Calculated properties

| formula | case | theory | remark | initial-state chemical shift of the In 1s binding energy from its mean in the defect-free film [eV] | initial-state ΔBE(In 1s) vs. the same atom without the defect [eV] |
|---|---|---|---|---|---|
| a-InGaO (In:Ga = 2:1) | In atom (bonded to 7 O; 3.90 Å from the defect) at an O vacancy (charge 0; the missing O was bonded to 4 In; nearest metals In at 1.8 Å, In at 1.9 Å, In at 2.4 Å, In at 2.5 Å and Ga at 3.5 Å) | r²SCAN | not checked against measurements; a learned potential made the glass; with the core hole its sign may differ | 0.15 | -0.06 |